Calculated properties

According to DFT (PBEsol), a (10-10) slab of Y3Rh2NiIn3 (space group P-62m) (12.8 Å thick layer) has a DOS within ~0.2 eV of E_F of 0.674 states/eV per atom. According to r2SCAN+SOC, the (11-20) surface of Mo4GaGeC2 (space group P-6m2) (6.2 Å film) has a workfunction of 4.10 eV.